Simulation summary

a collision-limit estimate on ωB97M(2)//PBE0-D3(BJ) run on gas-phase reaction MgCp(hmds) → MgCp + hmds, hmds: bis(trimethylsilyl)amido (remark: not checked against measurements) finished: log10 of the upper-bound first-order rate constant (s⁻¹) in the high-pressure limit at 200 °C = -24.2, log10 of the upper-bound first-order rate constant (s⁻¹) in the high-pressure limit at 300 °C = -16.5, log10 of the upper-bound first-order rate constant (s⁻¹) in the high-pressure limit at 400 °C = -11.2
rev-vdW-DF2 run on CoCl adsorbed on Si-terminated CoSi2(111) precovered with 16.1 Si per nm², 1.12 nm² cell (remark: this method missed its lab check on clean surfaces) finished: formation energy referenced to solid Co and gas-phase HCl and H2 = -0.86 eV, coverage-induced change in adsorption energy from the clean surface (positive if weaker) = 0.31 eV
HSE06 on r²SCAN geometries run on amorphous InGaZnO4, Zn atom (bonded to 5 O; 2.72 Å from the defect) at interstitial H (charge -1; as H on metal; nearest metals Zn at 1.6 Å, Zn at 1.8 Å, Ga at 2.6 Å, Zn at 2.7 Å and In at 3.2 Å) (remark: such values missed their lab check; a learned potential made the glass; usually not the lowest form at this charge; the sign means little, as η is near 1) finished: ⁶⁷Zn C_Q = 18.4 MHz
B3LYP-D4/C-PCM run on second transition state in the aqueous cleavage of the Mo-O bond of MoO2(OH)-OMoO2OH (a cluster model of MoO3) by NH2OH (by its O), 3 further explicit waters, etchant at 1 mol/L, a path on which the metal first binds the new group; at this point: Mo-O breaks and H transfer finished: Mo–O distance to the leaving group = 3.074 angstrom, imaginary-mode frequency νi (magnitude) = 73 cm^-1
r2SCAN meta-GGA run on Au substituting for Si at the Σ7 (321)[-111] symmetric tilt grain boundary in diamond-cubic Si, substituting on the most compressed Si site, charge 0, one solute atom per 1.66 nm² (remark: not checked against measurements) finished: segregation energy from substitutional solution in bulk silicon (negative when the solute is bound) = -0.52 eV
optB86b-vdW on r²SCAN geometries run on IrO2 (P42/mnm), W replacing Ir, rich limits set by the pure elements or spontaneous vacancies, ignoring other compounds (remark: not checked against measurements) finished: heat of solution of bulk tungsten at the Ir-rich limit = -3.33 eV, heat of solution of bulk tungsten at the O-rich limit = -6.17 eV
optB88-vdW on rev-vdW-DF2 geometries run on (001) face of bare monoclinic WO3, ordered monolayer of the thiol C12H10S (R-SH → RS* + H*, R = biphenyl-4-yl, H* on a surface anion), 1.84 molecules per nm², 1 per cell (remark: this kind of calculation missed its lab check; such changes were mostly too negative; protons moved, so the layer isn't quite the equation's product) finished: WF shift vs. uncoated substrate (flat-band vacuum-level step) = -1.25 eV
HSE06 hybrid DFT run on a-ZrO2 on a-Al2O3, O atom (bonded to 1 Al at 1.85 Å and 2 Zr at 2.04 to 2.15 Å; 2.9 Å from the defect's centre; 1.7 Å into the amorphous ZrO2 from the interface) at an O vacancy (charge 0; 3.1 Å into the amorphous ZrO2 from the interface) in a stack (remark: one small model of the interface; includes a wider rearrangement of the stack) finished: ground-state O partial charge from intrinsic atomic orbitals = -0.82 e
HSE06 ΔSCF on r²SCAN geometries run on baddeleyite-type HfO2, Ba replacing Hf, charge -2, atom: Hf with 7 O at 2.01 to 2.36 Å, 3.4 Å from the defect (remark: such values missed their lab check, which had only other elements; the frozen core may make Hf's shifts 10 to 20% too large) finished: Hf 4f core-level binding energy shift from the defect-free crystal = -0.64 eV
RPBE on r²SCAN geometries run on Al_Ti substitutional defect in amorphous Ti47N33O20, mean over sites (remark: not checked against measurements; a learned potential made the glass; sites were chosen for an easy hop of the host's atom) finished: migration barrier into a neighboring Ti vacancy = 0.42 eV
CCSD(T)//PBE0-D3(BJ) run on gas-phase reaction GaCl2(NEtMe) → GaCl(NEtMe) + Cl (remark: not checked against measurements) finished: bond dissociation enthalpy (BDE) at 298 K = 422.9 kJ mol⁻¹
PBEsol on r²SCAN geometries run on AlAs (F-43m), slip by 1/2[110] on the (001) plane, between atomic planes 1.42 Å apart (remark: not checked against measurements) finished: γus (normal relaxation only) = 1975 mJ/m²
rev-vdW-DF2 run on Co adatom on free-standing monolayer 2H-MoTe2 finished: lowest-energy charge state for a mid-gap Fermi level = 0.00 e
r2SCAN meta-GGA run on Al2O3 (R-3c), corundum-type structure, in shear on (0001) along [-1100], other stresses relaxed (remark: past the first instability in r2SCAN; on a coarse k-mesh that may miss the band edges) finished: Eg at the highest stress reached with r2SCAN = 5.96 eV
scalar-relativistic LDA run on an isolated pair of neutral H and Bi atoms, lowest electronic state found, relative to the separate atoms (remark: not checked against measurements; lacks spin-orbit coupling, which matters here) finished: interatomic potential energy U(r) at r = 0.5 Å = 150.8 eV, interatomic potential energy U(r) at r = 0.6 Å = 86.50 eV, interatomic potential energy U(r) at r = 0.7 Å = 51.84 eV, interatomic potential energy U(r) at r = 0.8 Å = 31.62 eV, interatomic potential energy U(r) at r = 0.9 Å = 19.07 eV, interatomic potential energy U(r) at r = 1 Å = 11.01 eV
r²SCAN+rVV10 run on methylated amorphous SiO2 as a model for SiOCH, with 2.8 Si–CH3 nm⁻² and 1.4 OH nm⁻², H2 adsorbed on a full inhibitor layer of hexafluoroacetylacetone (enol) (bound by Hhfac + OH* → C5HO2F6* + H2O; 0.7 per nm²), 1.45 nm² cell (remark: one patch of a glass that a learned potential made; the slab may have a lower form) finished: d(H_ads–O_surf), shortest = 2.62 angstrom, net charge of the adsorbed molecule by Bader charge analysis = 0.00 e